DFT results

Formula & Space group & Method & net magnetization [Bohr magnetons per atom] \\
\hline
LuRhIr2B2 & Cmmm & r2SCAN+rVV10 & 0.0 \\
ScAuGe & P63mc & r2SCAN+rVV10 & 0.0 \\
RbCuO & Cmcm & rev-vdW-DF2 & 0.0 \\
YTiO3Br & C2/m, No. 12 & r2SCAN & 0.0 \\
SrS3 & Aea2 & r2SCAN & 0.0 \\
LaBiOSe2 & P4/nmm, No. 129 & r2SCAN & 0.0 \\
NiSi8 & R3m, No. 160 & r2SCAN & 0.0 \\
SrAlHO2 & Pmma & r2SCAN & 0.0 \\